Simulation summary

We ran hybrid DFT (HSE06) on a H interstitial complexed with an In vacancy in ZB InP (charge -1, spin 1/2, about Cs symmetry, nucleus: In with 4 P at 2.53 to 2.59 Å, 6.41 Å from the atom with the most spin, mean of 2 alike) (remark: the isotropic part lacks core polarization) and found that its ¹¹⁵In hyperfine A-tensor eigenvalue with the smallest absolute value is 28.1 MHz, its principal ¹¹⁵In hyperfine coupling constant of intermediate magnitude is 28.4 MHz and its A(¹¹⁵In) principal value (largest in magnitude) is 38.4 MHz.
When a Zr-on-Hf substitution complexed with an In-on-Hf substitution in monoclinic HfO<sub>2</sub> in No. 14 (charge 0, spin 1/2, about C1 symmetry, nucleus: In with 7 O at 2.09 to 2.49 Å, part of the defect, 2.49 Å from the atom with the most spin) is calculated with hybrid DFT (HSE06) (remark: the isotropic part lacks core polarization), the ¹¹⁵In hyperfine A-tensor eigenvalue with the smallest absolute value is -123 MHz, the principal ¹¹⁵In hyperfine coupling constant of intermediate magnitude is -130 MHz and the A(¹¹⁵In) principal value (largest in magnitude) is -132 MHz.
We ran hybrid DFT (HSE06) on Ga on In's site next to Ga on In's site in bixbyite In2O3 in Ia-3 (charge +1, spin 1/2, on the In site with 6 O at a mean 2.18 Å and the In site with 6 O at a mean 2.19 Å, about C1 symmetry, nucleus: In with 6 O at 2.12 to 2.31 Å, 2.31 Å from the atom with the most spin) (remark: the isotropic part lacks core polarization) and found that its ¹¹⁵In hyperfine A-tensor eigenvalue with the smallest absolute value is -44.4 MHz, its principal ¹¹⁵In hyperfine coupling constant of intermediate magnitude is -46.2 MHz and its A(¹¹⁵In) principal value (largest in magnitude) is -51.9 MHz.